{"compound": "aqueous cleavage of the Si-O bond of Si(OPO(OH)2)(OSiH3)2-OSiH3 (a cluster model of SiO2) by water", "system": "extra explicit H2O: 3, medium: pure water, mechanism: associative", "method": "r2SCAN-D4/SMD//B3LYP-D4", "remark": "this method missed its lab check", "Gibbs energy of the reactant complex relative to the separated reactants (25 °C) [kJ/mol]": -30.6, "Gibbs energy of the first transition state relative to the separated reactants (Si-O forms, 25 °C) [kJ/mol]": 17.0, "Gibbs energy of the first intermediate relative to the separated reactants (adduct, 25 °C) [kJ/mol]": 14.5, "Gibbs energy of the second transition state relative to the separated reactants (H transfer, 25 °C) [kJ/mol]": 14.7, "Gibbs energy of the second intermediate relative to the separated reactants (adduct, 25 °C) [kJ/mol]": 14.1, "Gibbs energy of the third intermediate relative to the separated reactants (adduct, 25 °C) [kJ/mol]": 30.5}
{"compound": "the aqueous cleavage of the Si-N bond of Si(OH)3-NHBH2 (a cluster model of SiBN) by F⁻", "system": "3 further explicit waters, etchant at 1 mol/L, associative path", "method": "DLPNO-CCSD(T)/CBS//B3LYP-D4 plus ωB97M-V/SMD solvation", "remark": "this method missed its lab check", "Gibbs energy of the reactant complex relative to the separated reactants (25 °C) [kJ/mol]": 14.1, "Gibbs energy of the first transition state relative to the separated reactants (Si-F forms, 25 °C) [kJ/mol]": 41.3, "Gibbs energy of the intermediate relative to the separated reactants (adduct, 25 °C) [kJ/mol]": 27.1, "Gibbs energy of the second transition state relative to the separated reactants (Si-N breaks and H transfer, 25 °C) [kJ/mol]": 94.7, "Gibbs energy of the product complex relative to the separated reactants (25 °C) [kJ/mol]": -18.0}
{"compound": "the aqueous cleavage of the Si-H bond of Si(SiH3)F2-H (a cluster model of silicon) by F⁻", "system": "3 further explicit waters, etchant at 1 mol/L, associative path", "method": "DLPNO-CCSD(T)/CBS//B3LYP-D4 plus ωB97M-V/SMD solvation", "remark": "this method missed its lab check", "Gibbs energy of the reactant complex relative to the separated reactants (25 °C) [kJ/mol]": 44.6, "Gibbs energy of the first transition state relative to the separated reactants (Si-F forms and Si-O forms, 25 °C) [kJ/mol]": 91.1, "Gibbs energy of the intermediate relative to the separated reactants (adduct, 25 °C) [kJ/mol]": 24.8, "Gibbs energy of the second transition state relative to the separated reactants (Si-H breaks and 3 H transfers, 25 °C) [kJ/mol]": 90.7, "Gibbs energy of the product complex relative to the separated reactants (25 °C) [kJ/mol]": -101.8}
{"compound": "aqueous cleavage of the Si-O bond of Si(CH3)3-OSi(OH)3 (a cluster model of a silylated oxide or low-k film) by water (helped by F⁻)", "system": "3 extra explicit H2O, [etchant] = 1 M, direct route, no adduct", "method": "r2SCAN-D4/SMD//B3LYP-D4", "remark": "this method missed its lab check", "Gibbs energy of the reactant complex relative to the separated reactants (25 °C) [kJ/mol]": 1.4, "Gibbs energy of the transition state relative to the separated reactants (Si-O forms, Si-O breaks and H transfer, 25 °C) [kJ/mol]": 109.4, "Gibbs energy of the product complex relative to the separated reactants (25 °C) [kJ/mol]": 12.4}
{"compound": "the aqueous cleavage of the Si-O bond of Si(OH)-O at a corner of the prism Si6O9, on the edge between its two triangles, whose other corners bear H (a cluster model of SiO2) by water (helped by H3PO4)", "system": "3 further explicit waters, etchant at 1 mol/L, associative path", "method": "LC-ωPBE-D3(BJ)/SMD//B3LYP-D4", "remark": "this method missed its lab check", "Gibbs energy of the reactant complex relative to the separated reactants (25 °C) [kJ/mol]": 16.3, "Gibbs energy of the first transition state relative to the separated reactants (Si-O forms, 25 °C) [kJ/mol]": 61.6, "Gibbs energy of the first intermediate relative to the separated reactants (adduct, 25 °C) [kJ/mol]": 44.5, "Gibbs energy of the second transition state relative to the separated reactants (2 H transfers, 25 °C) [kJ/mol]": 64.3, "Gibbs energy of the second intermediate relative to the separated reactants (adduct, 25 °C) [kJ/mol]": 65.4, "Gibbs energy of the third transition state relative to the separated reactants (Si-O breaks and 3 H transfers, 25 °C) [kJ/mol]": 97.2}
{"compound": "aqueous-phase reaction of OH⁻ with SiH₂(OH)-SiH₂OH (Si cluster model) that breaks the Si-Si bond", "system": "extra explicit waters: 3, etchant: 1 M, mechanism: associative", "method": "r2SCAN-D4/SMD//B3LYP-D4", "remark": "this method missed its lab check", "Gibbs energy of the reactant complex relative to the separated reactants (25 °C) [kJ/mol]": -26.9, "Gibbs energy of the first transition state relative to the separated reactants (Si-O forms and H transfer, 25 °C) [kJ/mol]": 12.2, "Gibbs energy of the first intermediate relative to the separated reactants (adduct, 25 °C) [kJ/mol]": 8.9, "Gibbs energy of the second transition state relative to the separated reactants (Si-Si breaks, 25 °C) [kJ/mol]": 32.9, "Gibbs energy of the second intermediate relative to the separated reactants (with the bond broken and a new group on the center, 25 °C) [kJ/mol]": -1.4, "Gibbs energy of the third transition state relative to the separated reactants (H transfer, 25 °C) [kJ/mol]": -5.4}
{"compound": "the aqueous cleavage of the Si-N bond of Si(OH)3-N(SiH3)2 (a cluster model of silicon nitride) by HF with acetic acid", "system": "3 further explicit waters, etchant at 1 mol/L, its parts already together, associative path", "method": "r2SCAN-D4/SMD//B3LYP-D4", "remark": "this method missed its lab check", "Gibbs energy of the reactant complex relative to the separated reactants (25 °C) [kJ/mol]": 6.9, "Gibbs energy of the first transition state relative to the separated reactants (Si-F forms, 25 °C) [kJ/mol]": 47.5, "Gibbs energy of the first intermediate relative to the separated reactants (adduct, 25 °C) [kJ/mol]": 20.4, "Gibbs energy of the second transition state relative to the separated reactants (2 H transfers, 25 °C) [kJ/mol]": 54.1, "Gibbs energy of the second intermediate relative to the separated reactants (adduct, 25 °C) [kJ/mol]": 14.6, "Gibbs energy of the third transition state relative to the separated reactants (Si-N breaks, 25 °C) [kJ/mol]": 22.3}
{"compound": "Si–C cleavage reaction Si(OSiH₃)₃–CH₃ + 2 HF in water (cluster model of low-k OSG)", "system": "3 extra explicit H2O, [preassociated etchant] = 1 M, associative mechanism", "method": "ωB97M-V/C-PCM//B3LYP-D4", "remark": "this method missed its lab check", "Gibbs energy of the reactant complex relative to the separated reactants (25 °C) [kJ/mol]": 39.1, "Gibbs energy of the first transition state relative to the separated reactants (Si-F forms and H transfer, 25 °C) [kJ/mol]": 93.4, "Gibbs energy of the intermediate relative to the separated reactants (adduct, 25 °C) [kJ/mol]": 84.0, "Gibbs energy of the second transition state relative to the separated reactants (Si-C breaks and 2 H transfers, 25 °C) [kJ/mol]": 190.5, "Gibbs energy of the product complex relative to the separated reactants (25 °C) [kJ/mol]": -64.3}
{"compound": "Si–O bond cleavage in SiH(OH)₂–OSiH₃ (HSQ cluster model) by HF in aqueous solution", "system": "extra explicit waters: 3, etchant: 1 M, mechanism: associative", "method": "ωB97M-V/SMD//B3LYP-D4", "remark": "this method missed its lab check", "Gibbs energy of the reactant complex relative to the separated reactants (25 °C) [kJ/mol]": 17.4, "Gibbs energy of the first transition state relative to the separated reactants (Si-F forms and H transfer, 25 °C) [kJ/mol]": 53.9, "Gibbs energy of the first intermediate relative to the separated reactants (adduct, 25 °C) [kJ/mol]": 42.3, "Gibbs energy of the second intermediate relative to the separated reactants (adduct, 25 °C) [kJ/mol]": 34.0, "Gibbs energy of the product complex relative to the separated reactants (25 °C) [kJ/mol]": 11.7}
{"compound": "aqueous cleavage of the Sn-O bond of Sn(OH)3-OIn(OH)2(H2O) (a cluster model of an oxide of In, Ga, Zn or Sn, such as IGZO or ITO) by acid hydrolysis with H3O⁺", "system": "3 further explicit waters, etchant at 1 mol/L", "method": "r2SCAN-D4/SMD//B3LYP-D4", "remark": "this method missed its lab check; includes the metal's uptake of water; the metal may hold too few waters; forms with a further bridge, which can be much lower, were left out", "Gibbs energy of the reactant complex relative to the separated reactants (25 °C) [kJ/mol]": -118.1, "Gibbs energy of the product complex relative to the separated reactants (25 °C) [kJ/mol]": -84.3}
{"compound": "HF₂⁻-mediated Ti–O bond scission in the TiO₂ model cluster Ti(OH)₃-OTi(OH)₃ in water", "system": "3 additional explicit H₂O, etchant at 1 mol L⁻¹, path starting with binding of the new group at the metal center", "method": "LC-ωPBE-D3(BJ)/SMD//B3LYP-D4", "remark": "this method missed its lab check; includes the metal's uptake of water; the metal may hold too few waters; forms with a further bridge, which can be much lower, were left out", "Gibbs energy of the reactant complex relative to the separated reactants (25 °C) [kJ/mol]": 3.8, "Gibbs energy of the first transition state relative to the separated reactants (Ti-F forms and H transfer, 25 °C) [kJ/mol]": 18.6, "Gibbs energy of the first intermediate relative to the separated reactants (with the bond whole and a new group other than water on the metal, 25 °C) [kJ/mol]": -26.7, "Gibbs energy of the second transition state relative to the separated reactants (Ti-F forms, 25 °C) [kJ/mol]": 2.3, "Gibbs energy of the second intermediate relative to the separated reactants (with the bond whole and a new group other than water on the metal, 25 °C) [kJ/mol]": -47.4, "Gibbs energy of the third transition state relative to the separated reactants (H transfer, 25 °C) [kJ/mol]": -3.1}
{"compound": "aqueous oxidation of the Si-H bond of Si(SiH3)3-H (a cluster model of silicon) by H2O2 with NH3", "system": "3 additional explicit water molecules, 1 M preassociated etchant, stepwise oxidation", "method": "PBE0-D3(BJ)/SMD//B3LYP-D4", "remark": "this method missed its lab check", "Gibbs energy of the reactant complex relative to the separated reactants (25 °C) [kJ/mol]": 32.6, "Gibbs energy of the first transition state relative to the separated reactants (Si-O forms, 25 °C) [kJ/mol]": 73.6, "Gibbs energy of the intermediate relative to the separated reactants (adduct, 25 °C) [kJ/mol]": 60.5, "Gibbs energy of the second transition state relative to the separated reactants (H-O forms, Si-H breaks and O-O breaks, 25 °C) [kJ/mol]": 109.4, "Gibbs energy of the product complex relative to the separated reactants (25 °C) [kJ/mol]": -379.9}